Simulation summary

With LDA, we obtain for a neutral Ag-on-Al antisite (site 4 of 4) in AgGa2Al5 (C2/m) (32-atom cell) a density of states within about 0.4 eV of the Fermi level of 0.357 states/eV per atom. With HSE12s, we obtain for Bi substituting for Te in Sn3Te2S2 (P-1, No. 2) (1 in 10) a density of states within about 0.4 eV of the Fermi level of 0.302 states/eV per atom. With rVV10, we obtain for AuSe6Br2 (P-1, No. 2) (remark: doubtful: the average over energy may be far from the value at the Fermi level itself, and can even change the other way) a density of states within about 0.4 eV of the Fermi level of 0.333 states/eV per atom. Calculations on Zn substituting for In in MgSc2In (P4/mmm) (1 in 8) with LDA yield a density of states within about 0.4 eV of the Fermi level of 0.933 states/eV per atom. With mTASK, we obtain for Au substituting for Pd in SrPd4Bi2 (I4/mcm, No. 140) (12.5% Au) a density of states within about 0.4 eV of the Fermi level of 0.425 states/eV per atom. With vdW-DF-cx, we obtain for RuCu3Al8 (C222, No. 21) a density of states within about 0.4 eV of the Fermi level of 0.400 states/eV per atom. Calculations on Sn substituting for Ti in Rb2TiF5 (P4/mmm) (1 in 4) with r2SCAN yield a density of states within about 0.4 eV of the Fermi level of 0.208 states/eV per atom, a spin polarisation near the Fermi level of 99.92 %, a net spin moment of the cell of 2 μB and a largest spin moment on one atom of 0.596 μB. Calculations on LaRhSi2 (P2_1/m, No. 11) with PBEsol yield a density of states within about 0.4 eV of the Fermi level of 0.569 states/eV per atom. With r²SCAN+SOC, we obtain for a neutral Pd vacancy defect in CsPdTe (C2/m, No. 12) (36-atom cell) a density of states within about 0.4 eV of the Fermi level of 0.419 states/eV per atom. With r2SCAN, we obtain for Pb substituting for Al in perovskite Ti3AlC (1 in 8) a density of states within about 0.4 eV of the Fermi level of 0.683 states/eV per atom. Calculations on In substituting for Ge in A15 Mo3Ge (Pm-3n, No. 223) (1 in 8) with PBEsol (remark: doubtful: the average over energy may be far from the value at the Fermi level itself, and can even change the other way) yield a density of states within about 0.4 eV of the Fermi level of 0.508 states/eV per atom. Calculations on Ge substituting for Al (site 1 of 3) in Ca2MgAg3Al4 (C222, No. 21) (1 in 12) with PBEsol yield a density of states within about 0.4 eV of the Fermi level of 0.467 states/eV per atom. With r2SCAN, we obtain for the neutral Cu self-interstitial in Ba8RhAu2Cu (P2/m, No. 10) (24-atom cell) a density of states within about 0.4 eV of the Fermi level of 0.744 states/eV per atom. Calculations on Rh substituting for Fe in CoFe (Pm-3m, No. 221) (1 in 16) with r2SCAN yield a density of states within about 0.4 eV of the Fermi level of 0.458 states/eV per atom, a spin polarisation near the Fermi level of -44.87 %, a net spin moment of the cell of 73.61 μB and a largest spin moment on one atom of 2.999 μB. Calculations on the neutral Ca self-interstitial in Ca2Pt4Ga3Al (P-4m2, No. 115) (30-atom cell) with PBEsol yield a density of states within about 0.4 eV of the Fermi level of 0.394 states/eV per atom. With optB88-vdW, we obtain for HfZr2N (C2/m, No. 12) a density of states within about 0.4 eV of the Fermi level of 0.621 states/eV per atom. With r²SCAN+SOC, we obtain for Te substituting for S in TiS (P-6m2, No. 187) (1 in 27) a density of states within about 0.4 eV of the Fermi level of 0.287 states/eV per atom. Calculations on FeRuAg2O8 (I-4) with r2SCAN yield a density of states within about 0.4 eV of the Fermi level of 0.237 states/eV per atom, a spin polarisation near the Fermi level of 23.77 % and a largest spin moment on one atom of 1.270 μB. With SCAN, we obtain for a neutral O interstitial in Rh3PtGa2 (P2/m) (24-atom cell) a density of states within about 0.4 eV of the Fermi level of 0.630 states/eV per atom. With HSE06, we obtain for Pb substituting for Ga (site 3 of 4) in Ga4AlN2P3 (R3m, No. 160) (1 in 12) a density of states within about 0.4 eV of the Fermi level of 0.121 states/eV per atom. Calculations on HfZr2Ti4N7 (R3m, No. 160) with BEEF-vdW yield a density of states within about 0.4 eV of the Fermi level of 0.401 states/eV per atom. Calculations on Rh substituting for Sn in Au5Sn (R32, No. 155) (1 in 4) with r2SCAN yield a density of states within about 0.4 eV of the Fermi level of 0.366 states/eV per atom. Calculations on TiTaNb2Co12 (R3m, No. 160) with PBEsol yield a density of states within about 0.4 eV of the Fermi level of 1.167 states/eV per atom. Calculations on RhAl4Ge (I4_1/amd, No. 141) with r2SCAN yield a density of states within about 0.4 eV of the Fermi level of 0.256 states/eV per atom. Calculations on Hf2Pd (Fd-3m, No. 227) with LDA yield a density of states within about 0.4 eV of the Fermi level of 1.112 states/eV per atom. Calculations on a neutral C vacancy defect in MgV4AlC2 (P-6m2, No. 187) (32-atom cell) with optB88-vdW yield a density of states within about 0.4 eV of the Fermi level of 0.784 states/eV per atom. With LDA, we obtain for a neutral Co antisite on the Au site in Sc5Co2Au (Fmmm, No. 69) (32-atom cell) a density of states within about 0.4 eV of the Fermi level of 1.064 states/eV per atom. Calculations on Si substituting for Ga (site 2 of 3) in ScFe6Ga6 (C2/m, No. 12) (1 in 12) with HSE06 yield a density of states within about 0.4 eV of the Fermi level of 0.353 states/eV per atom, a spin polarisation near the Fermi level of -18.83 %, a net spin moment of the cell of 30.1 μB and a largest spin moment on one atom of 2.871 μB. Calculations on Sr2Ag2PBi (P3m1, No. 156) with HSE06 yield a density of states within about 0.4 eV of the Fermi level of 0.037 states/eV per atom. With r2SCAN, we obtain for TiCrP (P-62m, No. 189) a density of states within about 0.4 eV of the Fermi level of 0.582 states/eV per atom, a shear modulus (Hill average) of 132.0 GPa, a Young's modulus (Hill average) of 329.1 GPa, an elastic constant C11 of 391.4 GPa, an elastic constant C12 of 148.7 GPa and an elastic constant C13 of 134.2 GPa. With optPBE-vdW, we obtain for YPd3Al2 (P6_3/mmc, No. 194) a density of states within about 0.4 eV of the Fermi level of 0.458 states/eV per atom. With r2SCAN, we obtain for Fe substituting for Nb (4-fold site) in Nb3Si2 (P4/mbm, No. 127) (16.7% Fe) a density of states within about 0.4 eV of the Fermi level of 0.516 states/eV per atom, a spin polarisation near the Fermi level of -6.23 %, a net spin moment of the cell of 3.374 μB and a largest spin moment on one atom of 2.923 μB.